DFT results

## diamond cubic Si, substitutional S impurity paired with the H interstitial (S_Si–H_i), charge +1, C3v symmetry, local vibrational mode: the highest of 2, mainly a stretch of Si-H
RPBE at r²SCAN's lattice results
vibrational wavenumber in the harmonic approximation using a cell with 64 sites and a single k point: 1859 cm⁻¹